Simulation summary

An O atom (bonded to 2 In and 1 Ga; to 2 In and 2 Ga without the defect; 3.17 Å from the defect) at an O vacancy (charge +2; the missing O was bonded to 1 In, 1 Ga and 1 Zn; nearest metals In at 2.1 Å, Zn at 2.2 Å, Ga at 2.4 Å, Zn at 2.9 Å and Zn at 3.0 Å) in InGaZnO₄ (amorphous) was studied in LAK on r2SCAN geometries (remark: such values missed their lab check; a learned potential made the glass), where its quadrupole coupling C_Q of ¹⁷O equals -2.74 MHz.